Mg-doped monoclinic Hf$_{0.75}$Zr$_{0.25}$O$_2$ (P21/c) with Mg on 6.25% of cation sites and charge-compensating vacancies on 3.12% of O sites, zero stress, one Hf$_{23}$Zr$_7$Mg$_2$O$_{62}$ special quasirandom structure (SQS) by r²SCAN+rVV10 => monoclinic angle 99.3 degrees, volume per cation site 34.35 Å³